First-principles data

orthorhombic Ru6Nb5Ta (#71) by r2SCAN -> real part of the dielectric function at 633 nm 10, imaginary part of the dielectric constant at a wavelength of 633 nm 34
trigonal Be2TiScSi2 (#164) by r2SCAN -> real part of the dielectric function at 633 nm 4.3, imaginary part of the dielectric constant at a wavelength of 633 nm 18
Mg2In3Sn (Fmmm) by r2SCAN -> real part of the dielectric function at 633 nm -34, imaginary part of the dielectric constant at a wavelength of 633 nm 16
tetragonal ZnPd2Sc (#139) by r2SCAN -> real part of the dielectric function at 633 nm -1.7, imaginary part of the dielectric constant at a wavelength of 633 nm 18
Sr6CuAg2 (C2/m) by r2SCAN -> real part of the dielectric function at 633 nm -9.5, imaginary part of the dielectric constant at a wavelength of 633 nm 6.0
delta-dinickel silicide by r2SCAN -> real part of the dielectric function at 633 nm -1.1, imaginary part of the dielectric constant at a wavelength of 633 nm 18
indium monotelluride-II by r2SCAN+rVV10 -> real part of the dielectric function at 633 nm 9.8, imaginary part of the dielectric constant at a wavelength of 633 nm 3.6
rhombohedral ZnPd6Ba2P (#166) by r2SCAN -> real part of the dielectric function at 633 nm 1.9, imaginary part of the dielectric constant at a wavelength of 633 nm 19